First-principles data

formula	symmetry	method	lightness (L*)	a* value	b*	colour coordinate C* (CIELAB)
La2PtSn2	C2/m	DFT-r2SCAN	75	0.00	2	2
YPtGe (yttrium platinum germanide)	Pnma	DFT-r2SCAN	71	-1	5	5
Y2RuIr3Si4	P-4m2	DFT-r2SCAN	74	2	0.00	2
IrPtGe2 (iridium platinum germanide)	Pmn2_1	DFT-r2SCAN	75	2	0.00	2
Nb2VSi6 (niobium vanadium silicide)	C222	DFT-r2SCAN	77	-1	2	2
intermetallic Mg12ZnIn3	P4/mmm	DFT-r2SCAN	93	3	-1	3
KCuScSe3	P21/m	r2SCAN+rVV10	50	-4	-10	11
Au6Zn8Ge	R-3	DFT-r2SCAN	86	2	1	2
intermetallic Ag4Zn2Ga	Cmmm	DFT-r2SCAN	83	-1	-3	3
Pt6GaSi	I-42m	DFT-r2SCAN	80	-1	1	1
intermetallic ScMgPt6	P4/mmm	DFT-r2SCAN	80	-2	-12	12
Sr2MgReO6	I4/m	DFT-r2SCAN	44	0.00	-9	9
intermetallic SrRuSn4	I4/mcm	DFT-r2SCAN	67	4	-7	8
CeCo4B	P6/mmm	DFT-r2SCAN	81	0.00	1	1
Sr4Pt2Zn3	C2/m	DFT-r2SCAN	80	-2	10	10
intermetallic Ti4PdIn	P4/mmm	DFT-r2SCAN	80	0.00	7	7
LaRh3GaB (lanthanum rhodium gallium boride)	Cmcm	DFT-r2SCAN	76	0.00	-1	1
intermetallic La5ZnAl4	P4/mmm	DFT-r2SCAN	81	0.00	-8	8
Ti3ZnC (titanium zinc carbide)	Pm-3m	DFT-r2SCAN	79	-7	4	8
Nb14WGe (niobium tungsten germanide)	Cmmm	DFT-r2SCAN	81	0.00	4	4
intermetallic AuSnBi2	P4/nmm	r2SCAN+rVV10	87	0.00	1	1
intermetallic Zr3Mn2In3	P-62m	DFT-r2SCAN	76	0.00	2	2
intermetallic La2YIr9	R-3m	DFT-r2SCAN	82	2	1	2
ScCuP2 (scandium copper phosphide)	Fmm2	DFT-r2SCAN	76	-1	0.00	1
Zr6Si2P	P-62m	DFT-r2SCAN	79	3	14	14
intermetallic HfNi3Zn9	C2/m	DFT-r2SCAN	79	2	3	4
intermetallic FeIr5Al6	Cmmm	DFT-r2SCAN	71	1	3	3
NiRu3As6P2	P2/m	DFT-r2SCAN	73	-1	0.00	1
intermetallic Y3MgRh2	Ibam	DFT-r2SCAN	77	4	7	8
Zr2Ir2Ge (zirconium iridium germanide)	C2/c	DFT-r2SCAN	76	2	1	2
intermetallic ScMo	Imma	DFT-r2SCAN	77	1	-3	3
Mo4Ni2C (molybdenum nickel carbide)	Fd-3m	DFT-r2SCAN	82	1	2	3